Computed values

Calculations on Pd2SnO6 (space group C2/m) with r2SCAN+rVV10 yield a DOS effective mass m*_DOS (holes) of 5.1 m_e, a VB effective density of states at 300 K of 2.9e+20 per cm³ and a ΔE(VB1–VB2) of 0.33 eV.

Calculations on CsAgAlF6 (space group Pnma) with r2SCAN yield an electron effective mass m* of 3.90 m_e.